At the HSE06 level, intermetallic Pd4InBi (C2/m, no. 12) shows a calculated band gap of 0.00 eV. At the r2SCAN level, intermetallic YSc2MgCu4 (R-3m, no. 166) shows a calculated band gap of 0.00 eV. At the HSE06 level, BiIBr4 (C2/c, no. 15) shows a calculated band gap of 2.69 eV. According to HSE06, the calcium yttrium titanium oxide CaY3Ti4O12 (P1, no. 1) has a calculated band gap of 1.60 eV. At the HSE06 level, CaPdF4 (I4/mcm) shows a calculated band gap of 3.43 eV. According to HSE06, Sr2AgO2F (R-3m) has a calculated band gap of 3.87 eV. At the r2SCAN level, Sc4IrPt5 (C2/m) shows a calculated band gap of 0.00 eV. According to HSE06, the francium lanthanum indium bromide Fr2LaInBr6 (Fm-3m, no. 225) has a calculated band gap of 3.31 eV.